Simulation summary

Sr3TaN3 [Cmcm] | DFT-PBEsol | bulk modulus B0: 74 GPa
Co5Al4Ge [P4/mmm] | MACE-MPA-0 (machine-learned potential) | bulk modulus B0: 192 GPa